DFT results

- ordered Ba$_{0.5}$Sr$_{0.5}$Al$_{2}$S$_{2}$Se$_{2}$ [C222], at 6 GPa: DD-RSH-CAM calculated VBM–CBM gap 4.83 eV